With hybrid DFT (HSE06), we obtain for the N_C–H_i center in diamond (carbon) (global-minimum configuration found for each charge state) a (+1/0) charge transition level above the VBM at -1.5% hydrostatic volume change of 0.821 eV, a (+1/0) charge transition level above the VBM at +1.5% hydrostatic volume change of 0.811 eV, an Ev-referenced +1/0 charge-state transition energy at -2% biaxial strain in the (001) plane, most favourable orientation of 0.679 eV, an Ev-referenced +1/0 charge-state transition energy at +2% biaxial strain in the (001) plane, most favourable orientation of 0.547 eV, a CTL (+1/0) from the valence band edge at -1% strain, [110] uniaxial loading, most favourable orientation of 0.737 eV and a CTL (+1/0) from the valence band edge at +1% strain, [110] uniaxial loading, most favourable orientation of 0.718 eV.
Calculations on CsCl-type LuCd (Pm-3m) (r2SCAN structure) with PBEsol + Boltzmann transport with a constant relaxation time (remark: the same calculation in r2SCAN missed its lab check on Hall coefficients for a constant mean free path; the mean Hall coefficient's sign depends on the scattering that is assumed) yield an ordinary low-field Hall coefficient RH at 295 K (negative for electrons) of 0.684 ×10⁻¹⁰ m³/C.
With r²SCAN+rVV10//rev-vdW-DF2, we obtain for Ru(EtCp)2 adsorbed on Al-terminated RuAl(100) precovered with 4.3 C2H5 per nm² (1.61 nm² cell) (remark: the same calculation in rev-vdW-DF2 missed its lab check on clean surfaces) an Ead (negative = bound) of -0.73 eV and a ΔΔE_ads vs. clean surface (positive = weaker binding) of 0.06 eV.
With r²SCAN+rVV10 on rescaled r²SCAN geometries, we obtain for B trapped at a vacancy of Rh in RhSi (Pnma) (remark: not checked against measurements) a log₁₀(N_vac/N_host) for a trapped B fraction of 0.5 at T = 100 °C of -8.4, a log₁₀(N_vac/N_host) for a trapped B fraction of 0.5 at T = 400 °C of -4.9 and a log₁₀(N_vac/N_host) for a trapped B fraction of 0.5 at T = 800 °C of -3.3.
Calculations on interstitial H in amorphous In-Ga oxide (In:Ga = 1:1) (mean over samples) with HISS + transition-state theory with r²SCAN prefactors (remark: a learned potential made the glass; the activation energy is too high, to judge by measurements) yield a log10 of the defect diffusion coefficient in cm²/s for charge state +1 at 100 °C of -21.9, a log10 of the defect diffusion coefficient in cm²/s for charge state +1 at 200 °C of -17.4, a log10 of the defect diffusion coefficient in cm²/s for charge state +1 at 300 °C of -14.5 and a log10 of the defect diffusion coefficient in cm²/s for charge state +1 at 400 °C of -12.5.
Calculations on one Ti atom filling a monovacancy 4.2 Å beneath the Ru(0001) surface with BEEF-vdW on rescaled rev-vdW-DF2 geometries (remark: the same calculation in rev-vdW-DF2 missed its lab check on pure metals) yield a Ti_Ru defect formation energy with chemical potentials from solid Ti and solid Ru of -0.98 eV.
With rev-vdW-DF2, we obtain for the (10-11) surface of Al5W (P6322) (outer planes as cut: Al/Al/Al/Al at depths of 0.0/0.3/0.6/0.9 Å, number 2 by rising energy of 2 such terminations, which differ deeper down) (remark: not checked against measurements) a surface energy (at mid-range chemical potentials) of 1.6 J/m^2, a surface energy (Al-poor limit) of 1.7 J/m^2 and a surface energy (Al-rich limit) of 1.6 J/m^2.
Calculations on the etch step (*O)3Si(CH3) + H(g) → (*O)3Si(CH2•) + H2(g) (H• taking H) on α-cristobalite SiO2(101) with 4.9 single silanols per nm² (1.63 nm² cell) with HSE06-D3(BJ)//r²SCAN+rVV10 with a CCSD(T) cluster correction (remark: this method missed its lab check on barriers; semilocal DFT tends to lower or remove radicals' barriers) yield an activation energy from the adsorbed state of 0.51 eV, a ΔETS vs. isolated reactants of 0.48 eV, a backward barrier from the surface-bound products of 0.57 eV and an effective barrier (largest energy rise from an earlier to a later state along the pathway, including desorption) of 0.51 eV.
With hybrid DFT (HSE06), we obtain for elemental potassium (Cmcm) (r²SCAN geometry, a < b < c setting) (remark: in the main functional it relaxed into a higher symmetry) an average carrier speed at the Fermi level of 9.03 ×10⁵ m/s.
Calculations on polar orthorhombic (Pca21) ZrO2 with Al on 6.25% of the cation sites and compensating vacancies on 1.56% of the O sites (coherently strained (001) film, -2% biaxial, disorder represented by one Zr30Al2O63 quasirandom cell, single ferroelectric domain, 1-axis long, 3-axis parallel to the fluorite-referenced polarization) with DFT (LDA) (remark: not checked against measurements; functionals disagree widely) yield a piezoelectric coefficient e33 of -0.74 C/m2.
Calculations on the Al_Zn–V_O center in indium gallium zinc oxide (P2/m) (with an ordered cation distribution, O site with local environment 2 Ga + 2 Zn, mean neighbour distance 2.03 Å, net spin moment 1 μB when the charge is +2 and 0 μB when it is +1, in a metastable geometry when it is +2) with r²SCAN + one-dimensional multiphonon theory with HSE06 coupling (remark: one charge is never the lowest (negative U); the pair isn't bound at some charges; from an extrapolated curve; near or past the s-wave limit, so it only shows fast capture; such values missed their lab check badly, and real capture can be far faster) yield a direct non-radiative multiphonon capture cross-section for electrons at 300 K, defect initially in charge state +2 of 6e-12 cm².
With DFT (PBEsol), we obtain for 5-atom Co cluster on the Rh(111) surface (adsorbed without reacting with the surface) (remark: the same calculation in r2SCAN+rVV10 missed its lab check) an energy of the heaped or upright form less the flat-lying form of 0.85 eV.
Calculations on a Si dangling bond with two Ge back bonds and one Si back bond near the interface between a HfO2/SiO2 stack and Si0.75Ge0.25(001) strained to the Si lattice constant (0.6 Å into the Si0.75Ge0.25 from interface 4, the lower (001) face of Si0.75Ge0.25 against SiO2, total charge -1, reaction: Si-H → H in one of that atom's back bonds) with DFT (r2SCAN) (remark: one path at one site in one model; the bonds that change differ from those named; the same calculation in HSE06 missed its lab check) yield an energy of the final state relative to the neutral passivated site alone and an electron at the conduction edge of Si0.75Ge0.25 of 1.69 eV.
With RPBE//rev-vdW-DF2, we obtain for the reaction MoH2(EtCp)2(g) + 28 N2O(g) → Mo(s) + 14 CO2(g) + 10 H2(g) + 28 N2(g) (remark: this method missed its lab check, putting depositions too far uphill) a ΔE_rxn (electronic) of -65.03 eV, a ΔG_rxn (200 °C, each gas at 1 bar) of -83.26 eV, a ΔG_rxn (300 °C, each gas at 1 bar) of -86.45 eV and a ΔG_rxn (400 °C, each gas at 1 bar) of -89.72 eV.
With binary-encounter-Bethe (BEB) theory on Hartree-Fock orbitals with an ωB97M-V threshold, we obtain for gaseous NbCl4(SMe) (name: tetrachloro(methanethiolato)niobium) (remark: not checked against measurements; Hartree-Fock's electronic state may differ from DFT's) an electron-impact ionisation rate coefficient for Maxwellian electrons at kT = 2 eV of 3.9e-16 m³/s, an electron-impact ionisation rate coefficient for Maxwellian electrons at kT = 3 eV of 3.7e-15 m³/s, an electron-impact ionisation rate coefficient for Maxwellian electrons at kT = 5 eV of 2.7e-14 m³/s and an electron-impact ionisation rate coefficient for Maxwellian electrons at kT = 10 eV of 1.5e-13 m³/s.
Calculations on a Si dangling bond with three Si back-bonds in the near-interface region of Si(001) covered by SiO2, model 3 (0.8 Å into the Si from interface 2, total charge +1, reaction: Si-H + H in a bond of the channel → bare Si + H2) with DFT (r2SCAN) (remark: one path at one site in one model; the H2 is bound to the site; the reactants have a lower arrangement; only H's modes are counted; the same calculation in HSE06 missed its lab check) yield a change in forward barrier height due to zero-point energy, for hydrogen of -0.068 eV, a ΔZPE of the forward barrier for D of -0.048 eV, a ZPE correction to the reverse activation energy (H) of -0.040 eV, a ZPE correction to the reverse activation energy (D) of -0.028 eV, a zero-point energy of the products minus that of the reactants, with hydrogen of -0.028 eV and a ZPE(final state) − ZPE(initial state), D isotope of -0.020 eV.
Calculations on the gas-phase dissociative ionization e⁻ + IrCp(CO)(PH3) → IrCp(PH3)⁺ + CO + 2 e⁻ with PBE0-D3(BJ)//ωB97X-D3(BJ) (remark: not checked against measurements) yield a thermochemical threshold at 0 K of 9.37 eV.
Calculations on Al in place of one W atom in the top plane of the W(110) surface with RPBE on rescaled rev-vdW-DF2 geometries (remark: the same calculation in rev-vdW-DF2 missed its lab check on pure metals) yield an Al_W defect formation energy with chemical potentials from solid Al and solid W of -0.97 eV and a ΔE_seg (this site minus the equivalent site at 4.4 Å depth) of -1.03 eV.
Calculations on an O atom (bonded to 1 Ga and 3 Zn; 3.99 Å from the defect) at an O vacancy (charge 0; the missing O was bonded to 1 In and 2 Ga; nearest metals Ga at 1.4 Å, In at 1.7 Å, Ga at 2.9 Å, Zn at 3.3 Å and Ga at 3.4 Å) in a-In–Ga–Zn–O with cation ratio In:Ga:Zn = 1:2:1 with DFT (r2SCAN) (remark: not checked against measurements; a learned potential made the glass; with the core hole its sign may differ) yield an initial-state O 1s core-level binding energy shift relative to the O average in the defect-free film of 0.08 eV and an O 1s binding energy shift in the initial-state approximation, relative to the same atom without the defect of -0.08 eV.
Calculations on the etch step (*Ge)SiCl3 + *Ge-Cl → *Ge-*Ge + SiCl4(g), where the two that stay were already bonded before the step (SiCl4 leaving, with a neighbour's Cl; once the site has reacted with 2 HCl) on Cl-covered Si0.5Ge0.5(100) surface (2×1, 1 Cl on each dimer atom) (reaction site: Si, initial bonds to Cl: 2.03, 2.03 and 2.04 Å, to Ge: 2.43 Å, bond broken: 2.43 Å, cell area: 1.22 nm²) with transition-state theory on RPBE//r²SCAN+rVV10 (remark: r2SCAN+rVV10 missed its lab check on barriers; includes the strain of a crowded layer; one random arrangement of the alloy) yield a log10(k/s⁻¹) for barrier crossing at 25 °C of 4.8, a log10(k/s⁻¹) for barrier crossing at 250 °C of 8.4 and a log10(k/s⁻¹) for barrier crossing at 600 °C of 10.3.
With hybrid DFT (HSE06), we obtain for H_i close to the Si(001)–HfO2 boundary (2.2 Å into the amorphous HfO2 from interface 1, the upper (001) face of Si against HfO2, bonded to 1 O at charge +1, bonded to 1 Hf + 1 Si at charge -1) (remark: one site in one model; its depth differs with its charge) a total spin moment in charge state -1 of 0.00 μ_B, a shortest bond length of the H atom, to Si, charge state -1 of 1.73 Å and an IAO partial charge on H (charge state -1) of -0.29 e.
Calculations on the gas-phase ion-pair formation e⁻ + SnH(OMe)3 → SnH(OMe)2⁻ + OCH3⁺ (rearranged) + e⁻ with PBE0-D3(BJ)//ωB97X-D3(BJ) (remark: not checked against measurements) yield a thermochemical threshold at 0 K of 7.91 eV.
With ωB97M-V//r²SCAN+rVV10, we obtain for atomic Cl adsorbed on zinc-blende ZnS(110), with one H2S for each top Zn, a third of them split into SH and H (coverage 0.82 per nm², reacted: on 1 Zn, H2S came loose from the slab, and in the surface 1 S-Zn bond opened) (remark: not checked against measurements; the surface is metastable, as it has a lower form; other products may be lower) an adsorption energy with surface reaction, referenced to the gas-phase molecule (exothermic negative) of -1.52 eV.
With RPBE on r²SCAN geometries, we obtain for solute Ti atoms in tantalum disilicide (P6222) (chemical-potential range limited by precipitation of the pure elements or by vacancies forming spontaneously, without other compounds as competing phases) (remark: the same calculation in r2SCAN missed its lab check; this route is in doubt) a Ta-rich equilibrium activation enthalpy of diffusion via V_Ta, with its most stable site as the zero of energy of 8.28 eV and a Q (V_Ta mechanism, equilibrium, Si-rich, from the most stable site) of 6.94 eV.